Simulation summary

Calculations on a Ga atom (bonded to 5 O; to 6 O without the defect; 3.78 Å from the defect) at an O vacancy (charge 0; the missing O was bonded to 4 Ga; nearest metals Ga at 2.0 Å, Ga at 2.1 Å, Ga at 2.3 Å, Ga at 2.3 Å and Ga at 3.1 Å) in Ga$_2$O$_3$ in the amorphous phase with r2SCAN meta-GGA (remark: not checked against measurements; a learned potential made the glass; with the core hole its sign may differ) yield a Ga 1s XPS binding energy shift (initial-state approximation) referenced to the mean of all Ga sites in the defect-free film of -0.39 eV and a change in the atom's initial-state Ga 1s binding energy on introducing the defect of 0.36 eV. With r2SCAN meta-GGA, we obtain for a Ga atom (bonded to 4 O; to 5 O without the defect; 3.50 Å from the defect) at an O vacancy holding two H (charge 0; as two H on metals; the missing O was bonded to 2 In and 2 Ga; nearest metals Ga at 1.6 Å, Ga at 1.9 Å, In at 2.9 Å, In at 3.4 Å and In at 3.5 Å) in amorphous indium gallium zinc oxide with an atomic ratio of In:Ga:Zn = 3:2:1 (remark: not checked against measurements; a learned potential made the glass; includes a lasting rearrangement of the glass; with the core hole its sign may differ) a Ga 1s XPS binding energy shift (initial-state approximation) referenced to the mean of all Ga sites in the defect-free film of 0.29 eV and a change in the atom's initial-state Ga 1s binding energy on introducing the defect of 0.39 eV. Calculations on a Ga atom (bonded to 4 O; 3.68 Å from the defect) at an O vacancy with one H 4.2 Å away (charge -1; as H on metal; the missing O was bonded to 2 In and 1 Zn; the metals nearest to the vacant site are In at 1.6 Å, In at 1.8 Å, Zn at 2.2 Å, Zn at 2.6 Å and In at 3.4 Å) in amorphous InGaZnO4 of low density (5.24 g/cm³) with r2SCAN meta-GGA (remark: not checked against measurements; a learned potential made the glass; metals trap two of the electrons, and in HSE06 such forms are almost never as stable as charge +1; without the cell's charged background, about 0.2 eV higher per unit of positive charge; with the core hole its sign may differ) yield a Ga 1s XPS binding energy shift (initial-state approximation) referenced to the mean of all Ga sites in the defect-free film of -0.24 eV and a change in the atom's initial-state Ga 1s binding energy on introducing the defect of 0.00 eV. With r2SCAN meta-GGA, we obtain for a Ga atom (bonded to 4 O; 2.79 Å from the defect) at interstitial H (charge -1; as a hydroxyl; nearest metals Zn at 2.6 Å, In at 2.7 Å, Ga at 2.8 Å, Zn at 2.8 Å and In at 2.8 Å) in amorphous In-Ga-Zn oxide (In:Ga:Zn = 5:1:6) (remark: not checked against measurements; a learned potential made the glass; it may ionize in a larger cell; metals trap two of the electrons, and in HSE06 such forms are almost never as stable as charge +1; without the cell's charged background, about 0.2 eV higher per unit of positive charge; with the core hole its sign may differ) a Ga 1s XPS binding energy shift (initial-state approximation) referenced to the mean of all Ga sites in the defect-free film of -0.09 eV and a change in the atom's initial-state Ga 1s binding energy on introducing the defect of 0.00 eV. With r2SCAN meta-GGA, we obtain for a Ga atom (bonded to 4 O; 3.01 Å from the defect) at interstitial H (charge -1; as a hydroxyl; nearest metals Ga at 2.4 Å, Ga at 2.5 Å, Ga at 2.9 Å, Ga at 3.0 Å and Ga at 3.2 Å) in amorphous Ga-Zn oxide (Ga:Zn = 5:1) (remark: not checked against measurements; a learned potential made the glass; metals trap two of the electrons; includes a lasting rearrangement of the glass; without the cell's charged background, about 0.2 eV higher per unit of positive charge; with the core hole its sign may differ) a Ga 1s XPS binding energy shift (initial-state approximation) referenced to the mean of all Ga sites in the defect-free film of -0.04 eV and a change in the atom's initial-state Ga 1s binding energy on introducing the defect of -0.10 eV. With r2SCAN meta-GGA, we obtain for a Ga atom (bonded to 4 O; 3.29 Å from the defect) at interstitial H (charge +1; as a hydroxyl; nearest metals Ga at 2.4 Å, Ga at 2.4 Å, Zn at 2.6 Å, Zn at 2.7 Å and In at 2.8 Å) in amorphous indium gallium zinc oxide with an atomic ratio of In:Ga:Zn = 1:2:1 (remark: not checked against measurements; a learned potential made the glass; without the cell's charged background, about 0.2 eV higher per unit of positive charge; with the core hole its sign may differ) a Ga 1s XPS binding energy shift (initial-state approximation) referenced to the mean of all Ga sites in the defect-free film of 0.33 eV and a change in the atom's initial-state Ga 1s binding energy on introducing the defect of 0.02 eV. With r2SCAN meta-GGA, we obtain for a Ga atom (bonded to 4 O; 2.99 Å from the defect) at interstitial H (charge +1; as a hydroxyl; nearest metals Ga at 2.5 Å, In at 2.9 Å, In at 2.9 Å, Ga at 3.0 Å and Ga at 3.2 Å) in non-crystalline In-Ga oxide of metal composition In:Ga = 1:2 (remark: not checked against measurements; a learned potential made the glass; the structure isn't a minimum in HSE06; without the cell's charged background, about 0.2 eV higher per unit of positive charge; with the core hole its sign may differ) a Ga 1s XPS binding energy shift (initial-state approximation) referenced to the mean of all Ga sites in the defect-free film of -0.16 eV and a change in the atom's initial-state Ga 1s binding energy on introducing the defect of -0.02 eV. Calculations on a Ga atom (with a share of the trapped electrons; neighbours O at 1.87, 1.91 and 1.95 Å; nearest metal In at 2.63 Å; 1.64 Å from the defect) at an O vacancy with one H 4.0 Å away (charge -1; as H on metal; the missing O was bonded to 2 In and 2 Zn; the metals nearest to the vacant site are Ga at 1.6 Å, In at 1.6 Å, Zn at 2.1 Å, Ga at 3.2 Å and Zn at 3.4 Å) in amorphous indium gallium zinc oxide with an atomic ratio of In:Ga:Zn = 3:1:1 with r2SCAN meta-GGA (remark: not checked against measurements; a learned potential made the glass; it may ionize in a larger cell; metals trap two of the electrons, and in HSE06 such forms are almost never as stable as charge +1; without the cell's charged background, about 0.2 eV higher per unit of positive charge; with the core hole its sign may differ) yield a Ga 1s XPS binding energy shift (initial-state approximation) referenced to the mean of all Ga sites in the defect-free film of 0.17 eV and a change in the atom's initial-state Ga 1s binding energy on introducing the defect of 0.05 eV. Calculations on a Ga atom (with a share of the trapped electrons; neighbours O at 1.87, 1.88 and 1.95 Å; nearest metal In at 2.68 Å; 1.64 Å from the defect) at an O vacancy (charge 0; the missing O was bonded to 1 In and 2 Ga; nearest metals Ga at 1.6 Å, In at 1.7 Å, Ga at 2.2 Å, Zn at 2.9 Å and In at 3.1 Å) in amorphous indium gallium zinc oxide with an atomic ratio of In:Ga:Zn = 2:3:1 with r2SCAN meta-GGA (remark: not checked against measurements; a learned potential made the glass; with the core hole its sign may differ) yield a Ga 1s XPS binding energy shift (initial-state approximation) referenced to the mean of all Ga sites in the defect-free film of 0.17 eV and a change in the atom's initial-state Ga 1s binding energy on introducing the defect of 0.04 eV. Calculations on a Ga atom (bonded to 4 O; 3.57 Å from the defect) at an O vacancy holding one H (charge -1; as H on metal; the missing O was bonded to 2 Ga and 1 Zn; nearest metals Ga at 1.4 Å, Ga at 2.0 Å, Zn at 2.0 Å, Ga at 3.3 Å and Ga at 3.5 Å) in non-crystalline Ga-Zn oxide of metal composition Ga:Zn = 1:1 with r2SCAN meta-GGA (remark: not checked against measurements; a learned potential made the glass; metals trap two of the electrons; includes a lasting rearrangement of the glass; without the cell's charged background, about 0.2 eV higher per unit of positive charge; with the core hole its sign may differ) yield a Ga 1s XPS binding energy shift (initial-state approximation) referenced to the mean of all Ga sites in the defect-free film of -0.10 eV and a change in the atom's initial-state Ga 1s binding energy on introducing the defect of 0.12 eV. Calculations on a Ga atom (bonded to 4 O; 2.37 Å from the defect) at interstitial H (charge -1; as a hydroxyl; nearest metals Ga at 2.4 Å, Ga at 2.5 Å, Ga at 2.6 Å, Ga at 3.0 Å and In at 3.1 Å) in amorphous indium gallium zinc oxide with an atomic ratio of In:Ga:Zn = 1:4:1 with r2SCAN meta-GGA (remark: not checked against measurements; a learned potential made the glass; metals trap two of the electrons, and in HSE06 such forms are almost never as stable as charge +1; without the cell's charged background, about 0.2 eV higher per unit of positive charge; with the core hole its sign may differ) yield a Ga 1s XPS binding energy shift (initial-state approximation) referenced to the mean of all Ga sites in the defect-free film of 0.04 eV and a change in the atom's initial-state Ga 1s binding energy on introducing the defect of -0.04 eV. Calculations on a Ga atom (neighbours O at 1.82, 1.83, 1.83 and 1.94 Å; nearest metal Ga at 3.00 Å; 3.17 Å from the defect) at interstitial H (charge +1; as a hydroxyl; nearest metals In at 2.5 Å, In at 2.6 Å, In at 2.7 Å, In at 2.7 Å and Ga at 3.2 Å) in non-crystalline In-Ga oxide of metal composition In:Ga = 2:1 with r2SCAN meta-GGA (remark: not checked against measurements; a learned potential made the glass; without the cell's charged background, about 0.2 eV higher per unit of positive charge; with the core hole its sign may differ) yield a Ga 1s XPS binding energy shift (initial-state approximation) referenced to the mean of all Ga sites in the defect-free film of 0.29 eV and a change in the atom's initial-state Ga 1s binding energy on introducing the defect of 0.28 eV.